Q: What does r2SCAN meta-GGA give for Hg on the Hf site (Hg<sub>Hf</sub>) in m-hafnium dioxide (defect charge of -2) (remark: such values missed their lab check, which had only other elements; the frozen core may make Hf's shifts 10 to 20% too large)?
A: The ΔE<sub>B</sub>(Hf 4f) w.r.t. perfect bulk (initial-state approx., 1 atom, 3.3 Å from defect center) is -0.56 eV, the hafnium 4f initial-state core-level shift (CLS) in binding energy with respect to the pristine crystal, for the one atom with the lower value among 2 inequivalent types 3.4 Å from the center of the defect is -0.51 eV, the initial-state Hf 4f core-level shift (CLS, binding-energy scale) from pristine bulk for one atom in the shell 3.4 Å from the defect center, higher in value of the shell's 2 site classes is -0.40 eV, the hafnium 4f initial-state core-level shift (CLS) in binding energy with respect to the pristine crystal, for the one atom with the lower value among 2 inequivalent types 3.5 Å from the center of the defect is -0.55 eV, the initial-state Hf 4f core-level binding energy shift relative to the pristine crystal, averaged over 3 atoms at 3.5 Å from the defect center (higher value of 2 inequivalent site types at that distance) is -0.43 eV and the ΔE<sub>B</sub>(Hf 4f) w.r.t. perfect bulk (initial-state approx., 1 atom, 3.9 Å from defect center) is -0.57 eV.